Computed values

[PBEsol] NaVNiAs₂ [I4̄m2]: mass density = 5.327 g/cm^3, ⟨d_NN⟩ = 2.532 angstrom, unit-cell edge length a = 3.830 angstrom, unit-cell edge length c = 12.01 angstrom, mean bond length between the Na site and its 20 nearest neighbours = 3.446 angstrom
[HISS] MgAu₃B [Amm2], at the lattice parameters of MgRh₃B: density of states N(E) averaged over approximately E_F ± 0.2 eV = 0.359 states/eV per atom